Simulation summary

Calculations on a pair made of substitutional gallium and substitutional tin in Si (silicon) (net magnetization 1 μB (q = 0), 0 μB (q = -1)) with HISS (remark: the pair isn't bound at some charges; such values missed their lab check) yield a relaxation energy in charge state 0, from the equilibrium geometry of charge state -1 of 0.15 eV, a SHR in charge state 0, from the geometry of charge state -1 of 6.5, a ħΩ (charge 0, 0/-1 configuration coordinate) of 23 meV, a relaxation energy in charge state -1, from the equilibrium geometry of charge state 0 of 0.19 eV, a SHR in charge state -1, from the geometry of charge state 0 of 6.9 and a ħΩ (charge -1, 0/-1 configuration coordinate) of 28 meV.
Calculations on a pair made of nitrogen replacing oxygen and an oxygen monovacancy in alpha-alumina (spin magnetic moments of 0 and 1 μB in charge states +3 and +2, respectively, metastable in charge state +2) with DD-r²SCAN (remark: it has rearranged away from the named sites; a lower electronic state was found; such values missed their lab check) yield a relaxation energy in charge state +3, from the equilibrium geometry of charge state +2 of 3.18 eV and a relaxation energy in charge state +2, from the equilibrium geometry of charge state +3 of 4.94 eV.
With DD-r²SCAN, we obtain for Mg on Si's site next to a vacancy of O in α-quartz SiO2 in P3221 (net spin 0 μB at charge 0 and 1 μB at charge -1, in a metastable form at charge -1) (remark: from an extrapolated curve; such values missed their lab check) a relaxation energy in charge state -1, from the equilibrium geometry of charge state 0 of 4.35 eV.
Calculations on Ge on Si's site next to interstitial H in 4H-SiC in P63mc (on the quasi-cubic site of Si, net spin 1 μB at charge 0 and 0 μB at charge -1) with HISS (remark: one charge is never the lowest (negative U); the pair isn't bound at some charges; such values missed their lab check) yield a relaxation energy in charge state 0, from the equilibrium geometry of charge state -1 of 0.75 eV, a SHR in charge state 0, from the geometry of charge state -1 of 11, a ħΩ (charge 0, 0/-1 configuration coordinate) of 65 meV, a relaxation energy in charge state -1, from the equilibrium geometry of charge state 0 of 0.83 eV, a SHR in charge state -1, from the geometry of charge state 0 of 11 and a ħΩ (charge -1, 0/-1 configuration coordinate) of 72 meV.